Q: What does r2SCAN meta-GGA give for Mg2Pb3Se3S2 (space group #44)?
A: The ΔE_f is -0.94 eV/atom.